Computed values

Compound, Space group, Case, Functional, Remark, Quadrupole coupling eQVzz/h of ²⁷Al [MHz], Net spin on the atom (in its Voronoi cell) [electrons]
w-aluminum nitride, -, "(S_N–Ti_Al) defect complex, charge 0, spin 1, about C3v symmetry, nucleus: Al with 3 N at 1.85 to 1.87 Å and 1 S at 2.20 Å, 3.76 Å from the atom with the most spin, mean of 3 alike", DD-PBE0 on HSE06 geometries, -, 9.62, 0.014
alpha-Al2O3, R-3c, "C on Al's site next to Ca on Al's site, charge +1, spin 1/2, about C1 symmetry, nucleus: Al with 6 O at 1.80 to 2.00 Å, 1.8 Å from the atom with the most spin", r2SCAN on HSE06 geometries, "a lower, rearranged state exists", -6.09, -0.004